First-principles data

Task: estimate the TM result for tetragonal CeInOSe2 (P4/nmm) (remark: doubtful: it includes the strain energy of another functional's geometry).
Answer: ΔEf -1.86 eV/atom

Task: estimate the MS-PBEl result for tetragonal HfTiAg (I4mm).
Answer: ΔEf -0.12 eV/atom

Q: What does PET-MAD-S 1.6 (machine-learned potential) give for trigonal Sr3Mg2Ag2Bi4 (P-3m1)?
A: The ΔEf is -0.74 eV/atom.

Task: estimate the r2SCAN meta-GGA result for Fr2Ni2Br3Cl3 (R-3m).
Answer: ΔEf -1.31 eV/atom